formula & symmetry & method & μ$_{0M}$ [T] \\
\hline
monoclinic Na$_2$U$_3$S$_8$ & C2/m, No. 12 & r2SCAN+rVV10 & 0.066 \\